{"compound": "MgSnCS", "space_group": "R3m", "method": "DFT (PBEsol)", "heat of formation [eV atom⁻¹]": 0.36}
{"compound": "Lu2Al2GeSi", "space_group": "No. 44", "method": "DFT (PBEsol)", "computed band-gap energy [eV]": 0.00}
{"compound": "cubic trisodium bismuthide", "method": "r2SCAN+rVV10", "remark": "doubtful: it includes the strain energy of another functional's geometry", "heat of formation [eV atom⁻¹]": -0.49, "expt.": "Na3Bi (hexagonal, P63/mmc): formation enthalpy = -45.5 kcal/mol (298 K)"}
{"compound": "Ga2SbBi", "space_group": "No. 122", "method": "PBEsol+D3(BJ)", "remark": "doubtful: it includes the strain energy of another functional's geometry", "heat of formation [eV atom⁻¹]": 0.04}
{"compound": "HfSnS4", "space_group": "Imma", "method": "DFT (PBE)", "density [g/cm3]": 4.885, "mean NN distance [angstrom]": 2.569, "lattice constant a [angstrom]": 7.338, "lattice parameter b [angstrom]": 7.423, "unit-cell parameter c [angstrom]": 10.62, "average distance between Hf and its 6 nearest neighbours [angstrom]": 2.573}
{"compound": "rutile tin(IV) oxide", "system": "V_Sn⁰ defect, 24-atom cell, Sn-rich", "method": "SevenNet-l3i5 (machine-learned potential)", "E_form [eV]": 11.76}
{"compound": "PbSb2O3S3", "space_group": "No. 8", "system": "Sn_Sb defect, 1 in 6", "method": "LAK", "computed width of the largest electronic gap close to E_F [eV]": 1.603, "computed HOMO-LUMO gap [eV]": 0.646}
{"compound": "(110)-oriented B2 NiMn surface", "system": "10.1 Å film", "method": "DFT (PBEsol)", "mean NN distance [angstrom]": 2.440, "distance between the top and bottom atomic planes of the slab [angstrom]": 8.232, "separation of the closest pair of atoms [angstrom]": 2.371}
{"compound": "TiSn3S4Se4", "space_group": "No. 8", "system": "P_S defect (site 2 of 3), 1 in 8", "method": "DFT (LDA)", "computed HOMO-LUMO gap [eV]": 0.000}
{"compound": "WMoS3Te", "space_group": "No. 6", "system": "2D form, 2 layers", "method": "PET-OMat-S+D3(BJ) (machine-learned potential)", "cleaving energy [J/m²]": 0.56}
{"compound": "Li5TaO5", "space_group": "C2/m", "system": "F substituting for O (site 2 of 3), 10% F", "method": "DFT (LDA)", "computed width of the largest electronic gap close to E_F [eV]": 3.984, "computed HOMO-LUMO gap [eV]": 0.000}
{"compound": "In2TeSe", "space_group": "No. 160", "method": "PBE+D3(BJ)", "wavenumber of the lowest-lying optical phonon at the Brillouin zone centre (negative if imaginary) [cm⁻¹]": 34.37}